DFT results

Crystal	Space group	Theory	Transverse speed of sound in a polycrystal [km/s]	Elastic Debye temperature [K]
Ag₂AsPN₄	#82	optB88-vdW	2.989	431.7